Task: estimate the r2SCAN meta-GGA result for LaRu2RhB2 (space group Pmma).
Answer: formation enthalpy -0.57 eV per atom

Task: estimate the r2SCAN meta-GGA result for ZrTa4N6 (space group No. 182).
Answer: bulk modulus B_0 293 GPa

Q: What does PBE0, of the electrons alone, at long wavelengths give for ErReO5 (space group No. 20)?
A: The refractive index anisotropy (Δn) is 0.030 and the real part of the refractive index is 1.761.

Q: What does r2SCAN meta-GGA give for a (001)-oriented BaMgPt2O6 surface (space group No. 12) (remark: may be polar)?
A: The surface formation energy is 1.58 J m-2.

Task: estimate the r²SCAN, with HSE06's ε∞ result for lithium superoxide (space group No. 66).
Answer: top of the phonon spectrum at Γ with the LO–TO correction applied 1254 cm-1 and 1/ε_∞ − 1/ε_0 0.279

Task: estimate the Boltzmann equation in the hybrid HSE06 result for PtGeSe (space group No. 29).
Answer: relative weight of the Wigner coherence term in κ_lat at 300 K (BTE with the HSE06 hybrid functional) 0.38 %, ratio of κ_L along the most conductive direction to that along the least conductive at 300 K (Boltzmann transport, HSE06) 1.32, κ_L along the lowest-κ direction at 300 K (HSE06, BTE) 15.40 W m-1 K-1, HSE06 mean relative line width of the phonon modes at 300 K from the Peierls-Boltzmann equation 0.28 % and average lattice thermal conductivity at 300 K (HSE06) 18.1 W m-1 K-1

Task: estimate the an optimally tuned hybrid (PBE-based) result for Li2Nb4O11 (space group No. 161).
Answer: optimally tuned short-range exact-exchange fraction 23.0 % and ⟨r²⟩ − ⟨r⟩² of the Wannier function used for tuning 1.14 Å²

Task: estimate the r2SCAN meta-GGA result for Ag2Sn2Si3As6 (space group No. 121).
Answer: total magnetic moment per atom 0.00 Bohr magnetons per atom

Q: What does r2SCAN meta-GGA give for TaVMn2 (space group Fm-3m)?
A: The formation enthalpy is -0.09 eV per atom.

Task: estimate the a model fitted to full electron-phonon transport (PBEsol, on bands fitted to HSE06's) result for BN (space group P63/mmc) (carriers: holes).
Answer: maximum p-type power factor (direction-averaged, from a model fitted to full matrix elements) 210 μW/(cm K²)

Task: estimate the r²SCAN+rVV10 result for In2Te3Se2 (space group No. 12).
Answer: formation enthalpy -0.40 eV per atom

Q: What does HSE06 hybrid DFT give for Gd4Al4O11 (space group No. 6)?
A: The calculated min. direct gap is 2.51 eV and the calculated E_gap with SO coupling is 2.23 eV.